DFT results

Calculations on a neutral S_{Ir} center in CuIrGeS4 (space group Imma, orthorhombic) (vs. pure elements, 28 atoms/cell) with DFT-r2SCAN yield an E_form of 4.23 eV.

Calculations on Hf3Fe2In3 (space group P31m, trigonal) with DFT-HSE06 yield a DOS within ~0.4 eV of EF of 0.552 states/eV per atom.

With SCAN, we obtain for Nb4IrRhAl6 (space group P-3m1, trigonal) (remark: doubtful: it includes the strain energy of another functional's geometry) an excess enthalpy over a mechanical mixture of P63/mmc Nb2IrAl3 and P63/mmc Nb2RhAl3 of 0.298 meV per atom.

Calculations on a S_{O} center (2-fold site) in Ba5Cr5O14 (space group P-3m1, trigonal) (site fraction 1/14) with DFT-r2SCAN (remark: not the ground state) yield a lattice constant a of 5.746 angstrom, a c-axis length of 12.42 angstrom, a d_avg (doped site to nearest atom) of 2.128 angstrom and a volume change per atom of 4.246 %.

With optB88-vdW, we obtain for a neutral Vac_{O} center (next to 2 Mg and 2 Zr) in Mg2ZrO4 (space group C2/m, monoclinic) (vs. pure elements, 42 atoms/cell) (remark: doubtful: it includes the strain energy of another functional's geometry) an E_form of 6.84 eV.

Calculations on the (010) surface plane of Zr2IrPtSi2 (space group Pmn2_1, orthorhombic) (13.1 Å thin film) with MACE-MPA-0 (machine-learned potential) yield a surface energy γ of 2.24 J m⁻².

Calculations on La2Fe2Al2C (space group C2/m, monoclinic) with r2SCAN+rVV10 yield a DOS within ~0.2 eV of EF of 0.631 states/eV per atom.

Calculations on GaAlO3 (space group R3c, rhombohedral) with DFT-PBEsol yield an elastic stiffness constant C44 of 109.2 GPa, a VRH Poisson's ratio of 0.273, a longitudinal sound speed in the polycrystalline material of 8.640 km s⁻¹, a polycrystalline shear wave velocity of 4.829 km s⁻¹ and a θD from elastic constants of 766.1 K.